Calculated properties

Compound  Symmetry  Case  Functional  Result
LaZrPt  P4/nmm  -  r2SCAN+D4  net spin moment 0.00 μ_B/atom
Y$_{2}$Ni$_{3}$Ir  R$\bar{3}$m  (20$\bar{2}$5) surface plane, treated as non-magnetic  PBEsol  work function Φ 3.52 eV
In4SbTe3  Pm-3m  (100) surface  r2SCAN+rVV10  surface energy γ 0.40 J/m2
α-Y$_{2}$Si$_{2}$O$_{7}$  -  (100) surface plane  r²SCAN  surface energy γ 0.79 J/m2
stannite-type Cu$_{2}$ZnSiTe$_{4}$  -  -  Boltzmann equation in r2SCAN+rVV10  ratio of largest to smallest principal lattice thermal conductivity at 300 K from the phonon Boltzmann equation at the r²SCAN level 1.24; minimum over directions of the lattice thermal conductivity κ$_{l}$ at 300 K from r2SCAN Boltzmann transport 8.02 W/mK; average frequency-normalised phonon broadening at 300 K from r2SCAN including dispersion interactions 1.1 %; r2SCAN BTE lattice thermal conductivity at 300 K, averaged over x, y and z 9.29 W/mK
KCo$_{2}$P$_{2}$  I4/mmm  -  r²SCAN  net spin moment 0.00 μ_B/atom
ThAsSe  P4/nmm  -  r²SCAN  intermediate principal plasma energy normalized to the largest 1; solar-weighted absorptance of a planar surface 53 %; daylight transmittance at a film thickness of 200 nm 2 %; −ε$_{1}$/ε$_{2}$ at 555 nm 0.00; reflectance at 555 nm 25 %; reflectance contrast between polarisations at 555 nm 15 points
melilite-type Na$_{2}$ZnV$_{2}$O$_{7}$  -  -  HSE06  volume per atom 14.7 A^3/atom
Ba6Rh2Au  P-31m  -  r²SCAN  E$_{f}$ -0.34 eV per atom
Ta3Cr8Al  P3m1  -  r²SCAN  B$_{0}$ 244 GPa
Sc$_{2}$GeTe  R$\bar{3}$m  (10$\bar{1}$7) surface plane  r2SCAN+rVV10  surface energy γ 0.98 J/m2
BeSnP2  I-42d  -  r2SCAN's bands fitted to HSE06's (with spin-orbit coupling)  electronic band gap used (HSE06 hybrid functional, spin-orbit effects included) 1.51 eV